DFT results

crystal, symmetry, case, theory, remark, result
ordered Hf0.25Ti0.75O2, C222, "substitutional vanadium impurity at the Ti site (site 1 of 2), sublattice concentration 1/9", DFT-HSE06, doubtful, computed widest gap in the density of states around EF 2.765 eV
FeBiI, Pmn2_1, "(100) facet, 9.3 Å thick layer", DFT-PBEsol, -, net magnetic moment μ 0.61 μB per atom